{"compound": "AlB3N4", "space_group": "Imm2", "method": "PBE+D3(BJ)", "remark": "doubtful", "hole effective mass (harmonic mean over directions) [m₀]": 1.128}
{"compound": "ordered GeS0.5Se0.25Te0.25", "space_group": "Pm", "system": "-1% biaxial strain in the (001) plane", "method": "rev-vdW-DF2", "hole effective mass (harmonic mean over directions) [m₀]": 0.513, "strain-induced change in total energy [meV per atom]": 1.564, "average in-plane stress (tensile positive) [GPa]": -0.980}